PbSnSeTe (P2_1/m) was studied in PBEsol, where its energy of formation equals -0.41 eV/atom.
Within optB88-vdW, Ba3Ti2S6 (barium titanium sulfide) (I4/mmm) (remark: doubtful: it includes the strain energy of another functional's geometry) is found to have an energy of formation of -2.02 eV/atom.
Within rev-vdW-DF2, the V-Ru-Zn compound V2Ru3Zn (P4/mmm) is found to have an energy of formation of -0.30 eV/atom.
Within r2SCAN, the Zr-Nb-Al-Ga compound ZrNbAl3Ga (R3m) is found to have an energy of formation of -0.48 eV/atom.